Calculated properties

trigonal Y2Si (P-31m, no. 162) by DFT-r2SCAN (remark: the magnetic order is undecided) => magnetization M 0.10 Bohr magnetons per atom
tetragonal BeSr2Si2O7 (P-42_1m, no. 113) by DFT-r2SCAN => magnetization M 0.00 Bohr magnetons per atom
Cu3In (Pm-3m) by DFT-r2SCAN => magnetization M 0.00 Bohr magnetons per atom
rhombohedral RuFeNiMgO6 (R3, no. 146) by r²SCAN+U => magnetization M 0.60 Bohr magnetons per atom
YBiCoO6 (P4/nmm) by r²SCAN+U+rVV10 => magnetization M 0.15 Bohr magnetons per atom
hexagonal Ni7Mn3Th2 (P-62m, no. 189) by DFT-r2SCAN => magnetization M 0.00 Bohr magnetons per atom
Rb2RuO4 (P21/c) by DFT-r2SCAN => magnetization M 0.00 Bohr magnetons per atom
K8SrCdW4ReO20(AsO4) (P1) by DFT-r2SCAN => magnetization M 0.00 Bohr magnetons per atom